DFT results

At the r2SCAN meta-GGA level, K$_{2}$RbSc$_{3}$Te$_{6}$ (#8) shows an ε$_{s}$ of 14.1.